DFT results

Within rVV10, Sn2PbGeSe2Te2 [Pm] (+1.6% biaxial strain in the (001) plane) is found to have a volume per atom of 31.7 Å3/atom.